r2SCAN+U, with HSE06's ε∞ gives orthorhombic copper magnesium titanium oxide CuMgTiO4 (space group Imma) a highest phonon frequency at Γ with the non-analytical term correction of 735 1/cm and a static birefringence Δn(0) of 11.49. r2SCAN+U, with HSE06's ε∞ predicts that tetragonal titanium tantalum oxide TiTa2O6 (space group P42/mnm) has a highest phonon frequency at Γ with the non-analytical term correction of 816 1/cm and a maximum principal refractive index n_max of 3.36. r2SCAN, with HSE06's ε∞ gives A-Gd2O3 a highest phonon frequency at Γ with the non-analytical term correction of 614 1/cm. r2SCAN+U, with HSE06's ε∞ predicts that graftonite Fe3(PO4)2 (space group P21/c) has a highest phonon frequency at Γ with the non-analytical term correction of 1170 1/cm and a polar coupling factor 1/ε(∞) − 1/ε(0) of 0.233. r2SCAN+U+rVV10, with HSE06's ε∞ predicts that hexagonal VWSe2S2 (space group P-6m2) has a highest phonon frequency at Γ with the non-analytical term correction of 428 1/cm and a maximum principal refractive index n_max of 4.10. r2SCAN+U, with HSE06's ε∞ predicts that tetragonal tantalum vanadium oxide TaVO4 (space group I41md) has a highest phonon frequency at Γ with the non-analytical term correction of 853 1/cm and a maximum principal refractive index n_max of 2.28. r2SCAN+U, with HSE06's ε∞ gives monoclinic bismuth iron gallium oxide Bi3Fe2GaO9 (space group Cc) a highest phonon frequency at Γ with the non-analytical term correction of 667 1/cm. r2SCAN+U, with PBEsol+U's ε∞ gives tetragonal beryllium chromium oxide Be19CrO20 (space group P42/mmc) a highest phonon frequency at Γ with the non-analytical term correction of 1100 1/cm and a spectral width with ε′ < 0 between 770 and 1250 cm⁻¹ of 264 1/cm. r2SCAN+U, with HSE06's ε∞ gives orthorhombic strontium copper oxide SrCu2O3 (space group Cmmm) a highest phonon frequency at Γ with the non-analytical term correction of 696 1/cm and a static birefringence Δn(0) of 0.53. r2SCAN+U, with HSE06's ε∞ predicts that rhombohedral Na9Li3Fe6(PO4)8 (space group R3) has a highest phonon frequency at Γ with the non-analytical term correction of 1128 1/cm and a polar coupling factor 1/ε(∞) − 1/ε(0) of 0.276. r2SCAN+U, with HSE06's ε∞ gives kutnahorite (CaMn(CO3)2) a highest phonon frequency at Γ with the non-analytical term correction of 1568 1/cm and a polar coupling factor 1/ε(∞) − 1/ε(0) of 0.245. r2SCAN+U, with HSE06's ε∞ gives perovskite MnVO3 a highest phonon frequency at Γ with the non-analytical term correction of 798 1/cm and a maximum principal refractive index n_max of 2.74. r2SCAN+U, with HSE06's ε∞ predicts that wolframite-type FeVO4 (space group P2/c) has a highest phonon frequency at Γ with the non-analytical term correction of 885 1/cm and a maximum principal refractive index n_max of 2.82. r2SCAN, with HSE06's ε∞ gives monoclinic yttrium manganese niobium oxide YMnNbO6 (space group Cm) a highest phonon frequency at Γ with the non-analytical term correction of 856 1/cm and a static birefringence Δn(0) of 1.18. r2SCAN+U, with HSE06's ε∞ gives monoclinic copper titanium oxide Cu2Ti3O8 (space group C2/m) a highest phonon frequency at Γ with the non-analytical term correction of 761 1/cm and a maximum principal refractive index n_max of 2.38. r2SCAN+rVV10, with HSE06's ε∞ gives tetragonal bismuth indium telluride BiIn2Te4 (space group I4/m) a highest phonon frequency at Γ with the non-analytical term correction of 193 1/cm and a maximum principal refractive index n_max of 3.36.